Computed values

tetragonal NbAsP (space group P4/nmm)
functional: LDA
E_f: -0.64 eV per atom

monoclinic Sn2Ge2STe2Se (space group Pm)
functional: evGW0@PBEsol
calculated energy band gap: 0.69 eV

1T-tantalum disulfide (space group P-3m1), +3.6% uniaxial strain along [11-20], other dimensions held
functional: r2SCAN+D3(BJ)
N(E) within ~0.2 eV of EF: 0.550 states/eV per atom
average Fermi velocity: 5.055 10⁵ m/s
strain energy: 12.69 meV/atom
uniaxial stress (+ tensile, − compressive): 5.587 GPa

monoclinic Cd3Zn2STe4 (space group Cm)
functional: HISS
remark: without LO-TO splitting
highest Γ-point phonon frequency: 291 cm⁻¹